When the etch step (*O)Si(OH)3 + H2O(g) + H2O(g) → *OH + H2O(g) + Si(OH)4(g) (H2O breaking the last Si-O back bond, with a second H2O as the proton's relay; once the site has reacted with 2 H2O) on amorphous SiO2 surface with 1.4 free OH/nm² (at the Si atom initially coordinated to four O atoms at 1.62, 1.62, 1.63 and 1.64 Å, breaking the 1.64 Å bond, 1.45 nm² supercell) is calculated with rev-vdW-DF2//r2SCAN+rVV10 (remark: r2SCAN+rVV10 missed its lab check on barriers; a higher saddle may lie on the way; one patch of a glass that a learned potential made; one site of one small amorphous model; the surface is metastable, as it has a lower form), the intrinsic activation barrier (referenced to the adsorbed reactants) is 1.07 eV, the saddle-point energy relative to the separated-reactant asymptote is -0.12 eV, the reverse activation energy relative to the adsorbed products is 0.66 eV and the overall energy barrier (largest increase from any state to a subsequent one, including desorption) is 2.06 eV.